Calculated properties

1. W(NO)⁻(g) → W⁻(g) + NO(g): ωB97M-V//ωB97X-D3(BJ) (remark: not checked against measurements; a ground state's spin is unsure; spin-contaminated) 0 K dissociation energy 3.40 eV